Computed values

We ran ωB97X-D3(BJ) on gaseous GaH2Br⁻ (doublet, anion of: bromodihydridogallium) and found that its distance from the gallium centre to a ligand hydrogen atom is 1.611 Å, its r(Ga-Br) is 2.469 Å, its angle Br-Ga-H is 105 degrees and its θ(H–Ga–H) is 115 degrees.
When gaseous GaH2(SiH3) is calculated with PBE0-D3(BJ), the Ga-L bond length (L bound through H) is 1.558 Å, the Ga-L bond length (L bound through Si) is 2.401 Å, the central Ga atomic charge from intrinsic atomic orbitals is 0.37 e and the central-atom Ga charge from Bader charge analysis is 0.89 e.
We ran PBE0-D3(BJ) on gaseous [GaH2Cl]2 and found that its Ga-L bond length (L bound through H) is 1.536 Å, its Ga-L bond length (L bound through Cl) is 2.360 Å, its central Ga atomic charge from intrinsic atomic orbitals is 0.54 e, its central-atom Ga charge from Bader charge analysis is 1.32 e and its central atom–central atom distance is 3.328 Å.
When gaseous GaHBr (name: bromohydridogallium) is calculated with ωB97X-D3(BJ), the r(Ga-H) is 1.595 Å, the r(Ga-Br) is 2.304 Å and the angle Br-Ga-H is 116 degrees.